Q: What does HSE06 on r²SCAN+rVV10 geometries give for layered hexagonal (held flat) AlN with Zn on 6.25% of the cation sites and Mo on 2.08% of the cation sites (stress-free, one quasi-random Al44Zn3MoN48 cell) (remark: this method missed its lab check)?
A: The calculated band-gap energy (counting any defect levels) is 1.47 eV.

Task: estimate the DFT-PBEsol result for halite-type AlN with yttrium replacing 16.7% of the host cations (relaxed lattice parameters and positions (zero stress), one Al40Y8N48 SQS, no configurational averaging) (remark: the same calculation in HSE06 missed its lab check).
Answer: calculated band-gap energy (counting any defect levels) 1.96 eV

Task: estimate the r²SCAN+rVV10 result for polar orthorhombic (Pca21) ZrO2 with Y on 6.25% of the cation sites and compensating vacancies on 1.56% of the O sites (clamped to the polar phase's (001) plane at +2% biaxial strain, in its own lowest orientation, one quasi-random Zr30Y2O63 cell) (remark: not checked against measurements).
Answer: calculated band-gap energy (counting any defect levels) 3.77 eV

Task: estimate the HSE06 on r²SCAN+rVV10 geometries result for polar o-phase HfO2 (Pca2_1) doped with Ca on 3.12% of cation sites, with 1.56% of the O sites vacant for charge compensation and a further 1.56% vacant uncompensated (stress-free boundary conditions, one quasirandom Hf31CaO62 simulation cell, whole-cell polarization switching that swaps polar and spacer layers).
Answer: calculated band-gap energy (at the transition state) 2.51 eV

Task: estimate the HSE06 on r²SCAN+rVV10 geometries result for (Al, F)-codoped TiO2 in the α-PbO2 structure (1 Al_Ti + 1 F_O in 16 f.u.) (space group P1, fully optimized lattice, most stable atomic arrangement found) (remark: not checked against measurements; the α-PbO2-type cell's phonons weren't tested).
Answer: calculated band-gap energy 4.25 eV

Task: estimate the HSE06 on r²SCAN+rVV10 geometries result for an SnS-type monolayer of GeSe (at -4% biaxial strain, relaxed from a polar start) (remark: not checked against measurements).
Answer: calculated band-gap energy 1.07 eV

Q: What does HSE06 on r²SCAN+rVV10 geometries give for polar orthorhombic (Pca21) HfO2 with Yb on 6.25% of the cation sites and compensating vacancies on 1.56% of the O sites (stress-free boundary conditions, one quasirandom Hf30Yb2O63 simulation cell, whole-cell polarization switching that swaps polar and spacer layers) (remark: another path to the same state is lower; 4f levels left out)?
A: The calculated band-gap energy (at the transition state) is 5.17 eV.

Q: What does HSE06 on r²SCAN+rVV10 geometries give for polar orthorhombic (Pca21) ZrO2 with Ti on 6.25% of the cation sites (ε_xx = ε_yy = -3% referred to the polar phase's (001) plane, this phase's own lowest-energy orientation, one SQS realization, Zr30Ti2O64) (remark: not checked against measurements)?
A: The calculated band-gap energy (counting any defect levels) is 4.76 eV.